Calculated properties

Crystal, Symmetry, System, Functional, Remark, Result
CaF2, Fm-3m, "La on Ca's site next to O on F's site, charge 0, atom: Ca with 1 O at 2.31 Å and 7 F at 2.36 to 2.42 Å, 2.3 Å from the defect", HSE06 ΔSCF on r2SCAN geometries, "such values missed their lab check, which had only other elements", core-level Ca 2p binding-energy shift (relative to the perfect crystal) -0.60 eV
monoclinic ZrO2, -, "Cl–Ca complex (Cl_O–Ca_Zr), charge -1, on the O site with 3 Zr at 2.05 to 2.16 Å, atom: Ca with 6 O at 2.21 to 2.44 Å and 1 Cl at 2.66 Å, part of the defect", PBEsol ΔSCF on r2SCAN geometries, "such values missed their lab check, which had only other elements", core-level Ca 2p binding-energy shift (relative to Ca on Zr's site at charge -2) 0.46 eV